With r²SCAN, we obtain for Al substituting for Mo at the (112)[1-10] symmetric tilt grain boundary in C11b MoSi2 (one solute atom per 0.82 nm²) (remark: not checked against measurements) a solute binding energy at the most stable site relative to a substitutional site in bulk MoSi2, negative if bound of -1.52 eV.